{"formula": "Ca3LaBiTe3", "sg": "P4/mmm", "xc": "r²SCAN", "density ρ [g/cm3]": 5.21, "E_hull (compound itself excluded from the hull) [meV/atom]": 56, "cohesive energy E_c [eV atom⁻¹]": 4.13}